crystal & system & functional & remark & result \\
\hline
gas-phase reaction CoCp(CO)(PF3) → CoCp(PF3) + CO & - & CCSD(T)//PBE0-D3(BJ) & - & bond-breaking enthalpy at 298 K 188.4 kJ/mol \\
gas-phase reaction GaFCl2 → GaFCl + Cl & - & r2SCAN-D4//PBE0-D3(BJ) & not checked against measurements & bond-breaking enthalpy at 298 K 396.7 kJ/mol \\
the gas-phase reaction AsCl2(OMe) → AsCl2 + OMe & - & CCSD(T)//PBE0-D3(BJ) & not checked against measurements & bond-breaking enthalpy at 298 K 312.3 kJ/mol \\
gas-phase reaction Ir(C5Me5)(chd) → Ir(C5Me5) + chd & chd: 1,3-cyclohexadiene & ωB97M-V//PBE0-D3(BJ) & not checked against measurements & bond-breaking enthalpy at 298 K 453.9 kJ/mol; ΔrG (298 K, 1 bar) 384 kJ/mol; ΔrG (500 K, 1 bar) 336 kJ/mol; ΔrG (700 K, 1 bar) 289 kJ/mol \\